Calculated properties

Compound & Theory & Length of the breaking Zr-O bond in the transition state [Å] & Modulus of the imaginary harmonic frequency of the transition structure on a rigid slab [cm⁻¹] & Bader charge on the adsorbate in the transition state (net) [e] & ZPE difference between transition state and initial state [eV] \\
\hline
surface reaction Zr(CH$_{3}$O)(CH$_{3}$)* → Zr(CH$_{3}$)* + CH$_{3}$O* over Al-terminated D0_23-ZrAl$_{3}$(110) & rev-vdW-DF2 & 3.12 & 140 & -0.77 & -0.03 \\